I4/mmm Pa(101)/Fm-3m CrN(100); r2SCAN+rVV10 (remark: this method failed a lab check: work of separation); work of separation: 3.35 J/m²
R-3m RbSmO2(0001)/Fm-3m ZrO2(111); r2SCAN+rVV10; work of separation: 0.262 J/m²; shortest distance across: 3.32 Å; interface dipole: -1.55 eV
P4_132 Nb3Al2C(100)/P6_3/mmc Hf(10-10); r2SCAN+rVV10; work of separation: 4.62 J/m²; shortest distance across: 2.18 Å; contact potential: 0.205 eV
Fm-3m KBr(100) on I4/mmm Ba2ZrO4(001); r2SCAN+rVV10; work of separation: 0.281 J/m²; shortest distance across: 2.81 Å; interface dipole: 0.386 eV
P-1 HfZrO4(001) [baddeleyite (001)]/R-3m BaSiF6(10-10); r2SCAN+rVV10; work of separation: 0.674 J/m²; shortest distance across: 2.28 Å; interface dipole: 0.974 eV
P-3m1 Sb2Te(0001) on Cm AlGa3N4(010) [wurtzite (11-20)]; r2SCAN+rVV10 (remark: this method failed a lab check: work of separation); work of separation: 0.592 J/m²
Pm-3m ScPt3(110)/I-42d ZnSnP2(110); r2SCAN+rVV10 (remark: this method failed a lab check: work of separation); work of separation: 3.53 J/m²
P6_3mc CdSe(11-20)/I-42d CuGaSe2(101); r2SCAN+rVV10; work of separation: 0.471 J/m²; shortest distance across: 2.49 Å; interface dipole: -0.168 eV
Fm-3m Pt(111) on P63/mmc Nb2GaC(0001), fit 2; r2SCAN+rVV10; work of separation: 5.87 J/m²; shortest distance across: 2.54 Å; contact potential: 0.939 eV
Pm-3m ScPd3(110)/I4/m Nb5Se4(100); r2SCAN+rVV10; work of separation: 1.54 J/m²; shortest distance across: 2.46 Å; contact potential: 0.182 eV
Fd-3m ScNi2(111)/P6_3/mmc Co(0001); r2SCAN+rVV10; work of separation: 4.40 J/m²; shortest distance across: 2.43 Å; contact potential: -0.346 eV
Fm-3m Al(110)/Pnma BiCuS2(100), coincidence cell 3; r2SCAN+rVV10 (remark: this method failed a lab check: work of separation); work of separation: 1.14 J/m²